Calculated properties

Ga4As3N [Pm-3m]; PBEsol; enthalpy of formation 0.26 eV atom⁻¹
Ir7OsNi2Fe2 [Cmm2]; PET-OMat-S (machine-learned potential); enthalpy of formation 0.01 eV atom⁻¹
Ru9CrV2 [P4/mmm]; MACE-MPA-0 (machine-learned potential); enthalpy of formation -0.01 eV atom⁻¹
SnCdZn2Co2 [Amm2]; r2SCAN; enthalpy of formation 0.09 eV atom⁻¹
ScBiIn2O6 [P-6m2]; LAK (remark: doubtful: it includes the strain energy of another functional's geometry); enthalpy of formation -2.19 eV atom⁻¹
MnCuRbTe2 [I-4m2]; TPSS (remark: doubtful: it includes the strain energy of another functional's geometry); enthalpy of formation -0.45 eV atom⁻¹
sederholmite (NiSe); LDA; enthalpy of formation -0.30 eV atom⁻¹ [experiment: NiSe (phase not stated): formation enthalpy -14.1 kcal/mol (298 K)]
AlNb2 [I4/mmm]; PET-OMAD-S (machine-learned potential); enthalpy of formation -0.12 eV atom⁻¹